WCu₅ in R32, lattice fixed to that of WPt₅ / TASK / magnetic moment per atom: 0.46 μ_B/atom